DFT results

Task: estimate the r2SCAN meta-GGA result for H interstitial near the amorphous Al₂O₃/amorphous InGaZnO₄ interface (5.2 Å from interface 2 in a-Al₂O₃, bonded to 1 O for q = +1 and to 1 Al for q = -1) (remark: one site in one model; shallow levels aren't counted).
Answer: Fermi-level-independent charge state in the band gap of amorphous InGaZnO₄ 1 e